Crystal	Space group	measured	Theory	AFQMC cohesive energy [eV per atom]	Ratio of the correlation contribution to the total cohesive energy [%]
3R-silver indium oxide	-	-	AFQMC on cohesion (with the RPA's size correction)	3.99	50
tetragonal Li2SrCaN2	P-4m2	-	AFQMC on cohesion (with the RPA's size correction)	3.38	51
cubic NaCaN	F-43m	-	AFQMC on cohesion (with the RPA's size correction)	2.96	58
NaBaBO3	C2/m	-	AFQMC on cohesion (with the RPA's size correction)	5.64	30
B1 cesium hydride	-	cohesive energy = 82 kcal/mol	AFQMC on cohesion (with the RPA's size correction)	1.84	37
LiBH4	Pnma	-	AFQMC on cohesion (with the RPA's size correction)	3.22	22
tetragonal NaAlSiO4	I-4	-	AFQMC on cohesion (with the RPA's size correction)	5.94	29
cubic BaZnH4	F-43m	-	AFQMC on cohesion (with the RPA's size correction)	2.42	31
rhombohedral aluminum carbide	R-3m	-	AFQMC on cohesion (with the RPA's size correction)	5.50	32
orthorhombic NaZnN	Cmme	-	AFQMC on cohesion (with the RPA's size correction)	2.50	67
monoclinic SiB2O5	C2	-	AFQMC on cohesion (with the RPA's size correction)	6.53	27
orthorhombic barium aluminate	Ama2	-	AFQMC on cohesion (with the RPA's size correction)	6.22	29
monoclinic BeB2C2	Cc	-	AFQMC on cohesion (with the RPA's size correction)	6.24	25
trigonal CaBe2As2	P-3m1	-	AFQMC on cohesion (with the RPA's size correction)	3.70	37
tetragonal SrGeO4H2	I-42d	-	AFQMC on cohesion (with the RPA's size correction)	4.68	37
cubic perovskite cesium lead fluoride	-	-	AFQMC on cohesion (with the RPA's size correction)	4.00	37
tetragonal Mg2ZnN2	I4/mmm	-	AFQMC on cohesion (with the RPA's size correction)	3.40	53
vacancy-ordered double perovskite Cs2TeBr6	Fm-3m	-	AFQMC on cohesion (with the RPA's size correction)	2.61	49
trigonal Pb2TeO6	P312	-	AFQMC on cohesion (with the RPA's size correction)	4.00	62
orthorhombic boron oxide	Fdd2	B2O3 (phase not stated): cohesive energy = 3145.7 kJ/mol (298 K, enthalpy of atomisation at 298.15 K)	AFQMC on cohesion (with the RPA's size correction)	6.57	25
NaBa2AgH6	Fm-3m	-	AFQMC on cohesion (with the RPA's size correction)	2.54	34
rock-salt strontium sulfide	Fm-3m	cohesive energy = 910 kJ/mol (heats of formation)	AFQMC on cohesion (with the RPA's size correction)	4.84	27
tetragonal CaBe2N2	I4/mcm	-	AFQMC on cohesion (with the RPA's size correction)	4.97	33
Ca(HF2)2	Fddd	-	AFQMC on cohesion (with the RPA's size correction)	4.21	27
monoclinic NaAgF4	C2/m	-	AFQMC on cohesion (with the RPA's size correction)	2.94	48
monoclinic LiAgF4	C2/m	-	AFQMC on cohesion (with the RPA's size correction)	3.04	48
cubic dimagnesium carbide	Fm-3m	-	AFQMC on cohesion (with the RPA's size correction)	3.40	40
antifluorite rubidium oxide	Fm-3m	cohesive energy = 2.58 eV per atom (heats of formation)	AFQMC on cohesion (with the RPA's size correction)	2.54	64
trigonal BaSi2B2O8	P-3	-	AFQMC on cohesion (with the RPA's size correction)	6.52	28
KTlO2	R-3m	-	AFQMC on cohesion (with the RPA's size correction)	3.39	60
orthorhombic Li2MgBr4	Cmmm	-	AFQMC on cohesion (with the RPA's size correction)	3.29	28
tetragonal zinc diarsenide	I4122	-	AFQMC on cohesion (with the RPA's size correction)	2.51	70